[PBEsol on HSE06 bands+SOC] scandium gallium nitride (Sc₂GaN₃) (space group P3̄m1): directionally averaged electron mobility at 300 K = 376.3 cm2/V·s, electron mobility (⊥ c, 300 K) = 383.0 cm2/V·s, electron mobility along the c axis at 300 K = 362.8 cm2/V·s, 300 K hole mobility μ_p, avg. over crystal directions = 209.9 cm2/V·s, basal-plane hole mobility at 300 K = 89.06 cm2/V·s, mobility of holes in the c direction at 300 K = 451.5 cm2/V·s